Calculated properties

Task: estimate the DFT-LDA result for Y2ScGe2 (P4/mbm).
Answer: electronic DOS in a window of about ±0.2 eV centered on the Fermi energy 0.798 states/eV per atom

Q: What does GGA-PBEsol give for Au$_3$Cu$_2$Ge(110) surface (P4/mmm) (4.4 Å film) (remark: doubtful)?
A: The electronic DOS in a window of about ±0.2 eV centered on the Fermi energy is 0.340 states/eV per atom.

Q: What does MGGAC give for the (0001) surface of Cu3Al (P63/mmc) (8.4 Å film) (remark: doubtful)?
A: The electronic DOS in a window of about ±0.2 eV centered on the Fermi energy is 0.358 states/eV per atom.

Q: What does r²SCAN give for SrPd$_2$Ga(10$\bar{1}$0) surface (P6$_3$/mmc) (7.5 Å film) (remark: doubtful)?
A: The electronic DOS in a window of about ±0.2 eV centered on the Fermi energy is 0.287 states/eV per atom.

Q: What does HSE give for CoNi$_4$Cu$_5$ (C2/m)?
A: The electronic DOS in a window of about ±0.2 eV centered on the Fermi energy is 0.251 states/eV per atom, the degree of spin polarisation around E$_F$ is -13.28 % and the max. atomic spin moment m$_s$ is 2.048 μ_B.

Q: What does HSE give for a slab cut parallel to the (101) plane of YAuBi$_2$ (about 8 Å thick ({112} on the underlying tetragonal axes), with Sb for the outermost Bi)?
A: The electronic DOS in a window of about ±0.2 eV centered on the Fermi energy is 0.367 states/eV per atom.

Task: estimate the r²SCAN+SOC result for the (110) surface of CeHg (Pm-3m) (8.0 Å film).
Answer: electronic DOS in a window of about ±0.2 eV centered on the Fermi energy 1.312 states/eV per atom, max. atomic spin moment m$_s$ 1.248 μ_B and maximum on-site orbital magnetic moment (absolute value) 0.239 μ_B

Q: What does GGA-PBEsol give for a slab cut parallel to the (101) plane of Ag$_2$Cu$_3$ (about 8 Å thick, with Ti for the outermost Ag)?
A: The electronic DOS in a window of about ±0.2 eV centered on the Fermi energy is 0.669 states/eV per atom, the degree of spin polarisation around E$_F$ is 10.80 % and the max. atomic spin moment m$_s$ is 0.438 μ_B.